DFT results

crystal	symmetry	system	theory	mean density of states in a window of roughly ±0.4 eV centred on EF [states/eV per atom]
WMoSiGe3	Cm	neutral Ge vacancy (next to 3 Ge, 3 Mo, 2 Si and 2 W), 36-atom cell	r2SCAN+SOC	0.330
monoclinic Ag2AlTe3	Cc, No. 9	Cl incorporated on the Te sublattice (site 3 of 3), 1 in 18	MGGAC	0.450